Calculated properties

Task: estimate the DFT-r2SCAN result for the neutral Ge_i defect in ordered Ge0.1Si0.9 in Cm, no. 8 (30-atom supercell).
Answer: maximum change in position of a host atom 0.199 Å

Q: What does DFT-PBE give for the neutral H_i defect in ordered Sn0.25Ge0.75O2 in Cmmm, no. 65 (24-atom supercell)?
A: The maximum change in position of a host atom is 0.292 Å.

Task: estimate the DFT-PBE result for a neutral C interstitial in Mn3Fe3Ge2 in Amm2 (32-atom cell).
Answer: maximum change in position of a host atom 0.140 Å

Task: estimate the DFT-PBEsol result for the neutral O_i defect in TaTiSi2 in R-3m, no. 166 (28-atom supercell).
Answer: maximum change in position of a host atom 0.208 Å

Task: estimate the DFT-PBE result for the neutral V_O defect (site 1 of 2) in LuSi2TaO8 in I-4, no. 82 (24-atom supercell).
Answer: maximum change in position of a host atom 0.239 Å

Q: What does DFT-PBEsol give for the neutral N_i defect in wurtzite AlN in P63mc, no. 186 (48-atom supercell)?
A: The maximum change in position of a host atom is 0.801 Å.

Task: estimate the DFT-PBE result for the neutral O_i defect in Bi-I (32-atom supercell).
Answer: maximum change in position of a host atom 0.735 Å

Q: What does DFT-PBEsol give for the neutral F_i defect in rutile MgF2 (24-atom supercell)?
A: The maximum change in position of a host atom is 0.906 Å.

Task: estimate the DFT-PBEsol result for the neutral V_N defect (site 4 of 4) in ordered Mg0.5Zn0.5SiN2 in P21, no. 4 (32-atom supercell).
Answer: maximum change in position of a host atom 0.141 Å

Task: estimate the DFT-PBEsol result for a neutral H interstitial in 3C-SiC in F-43m (54-atom cell).
Answer: maximum change in position of a host atom 0.133 Å

Q: What does DFT-PBEsol give for the neutral V_Ga defect (4-fold site) in Ga2CS in R3m, no. 160 (28-atom supercell)?
A: The maximum change in position of a host atom is 0.344 Å.

Task: estimate the DFT-PBE result for a neutral Li interstitial in Mg2CdZnO4 in P3m1 (32-atom cell).
Answer: maximum change in position of a host atom 0.155 Å

Task: estimate the DFT (LDA) result for the neutral C_i defect in IrRh2Al3 in Cmmm, no. 65 (24-atom supercell).
Answer: maximum change in position of a host atom 0.356 Å

Q: What does DFT-PBE give for the neutral vanadium self-interstitial in ordered HfVGe0.5Si0.5 in P4mm, no. 99 (24-atom supercell)?
A: The maximum change in position of a host atom is 1.219 Å.

Task: estimate the DFT-PBEsol result for the neutral O_i defect in InGa2Al3N6 in Cm, no. 8 (36-atom supercell).
Answer: maximum change in position of a host atom 0.665 Å

Q: What does DFT-PBEsol give for the neutral Nb_i defect in YScNb2O8 in P2, no. 3 (24-atom supercell)?
A: The maximum change in position of a host atom is 0.260 Å.

Q: What does DFT-PBE give for the neutral Zn_i defect in ZnO in F-43m, no. 216 (32-atom supercell)?
A: The maximum change in position of a host atom is 0.204 Å.

Task: estimate the DFT-PBEsol result for a neutral N interstitial in HfCo2 in Fd-3m (24-atom cell).
Answer: maximum change in position of a host atom 0.455 Å

Q: What does DFT-r2SCAN give for the neutral Nb_i defect in stibiocolumbite (SbNbO4) (48-atom supercell)?
A: The maximum change in position of a host atom is 0.872 Å.

Q: What does DFT-r2SCAN give for the neutral S_i defect in Sc2O2S in P63/mmc, no. 194 (30-atom supercell)?
A: The maximum change in position of a host atom is 0.984 Å.

Q: What does DFT-PBEsol give for a neutral Mn-on-Cd antisite in CdMnSe2 in C2/m (32-atom cell)?
A: The maximum change in position of a host atom is 0.114 Å.

Task: estimate the DFT-PBEsol result for a neutral Cu interstitial in SrCuSb in P63/mmc (24-atom cell).
Answer: maximum change in position of a host atom 0.603 Å

Q: What does DFT-PBE give for the neutral O_i defect in Au7Cu in C2/m, no. 12 (24-atom supercell)?
A: The maximum change in position of a host atom is 0.420 Å.

Q: What does DFT-PBEsol give for the neutral Mg_i defect in Mg3S2Se in I-4m2, no. 119 (30-atom supercell)?
A: The maximum change in position of a host atom is 0.465 Å.

Q: What does DFT (LDA) give for the neutral H_i defect in Mg3MnTe4 in P-4m2, no. 115 (32-atom supercell)?
A: The maximum change in position of a host atom is 0.278 Å.

Task: estimate the DFT-r2SCAN result for the neutral H_i defect in MgPb2SSe2 in P-3m1, no. 164 (24-atom supercell).
Answer: maximum change in position of a host atom 0.253 Å

Q: What does DFT-r2SCAN give for a neutral Y interstitial in YAlO3 in R32 (40-atom cell)?
A: The maximum change in position of a host atom is 1.145 Å.

Q: What does DFT-PBEsol give for the neutral V_O defect in MnP2O6 in P-31m, no. 162 (27-atom supercell)?
A: The maximum change in position of a host atom is 0.173 Å.

Q: What does DFT-PBE give for the neutral H_i defect in LiBeAs in P4/nmm, no. 129 (48-atom supercell)?
A: The maximum change in position of a host atom is 0.269 Å.

Q: What does DFT-PBEsol give for the neutral H_i defect in NaFeAs in P4/nmm, no. 129 (24-atom supercell)?
A: The maximum change in position of a host atom is 0.190 Å.

Task: estimate the DFT-PBE result for the neutral N_i defect in HfTiN in Pmn21, no. 31 (24-atom supercell).
Answer: maximum change in position of a host atom 0.178 Å

Q: What does DFT-PBEsol give for the neutral Li_i defect in ZnSnO3 in R32, no. 155 (40-atom supercell)?
A: The maximum change in position of a host atom is 0.482 Å.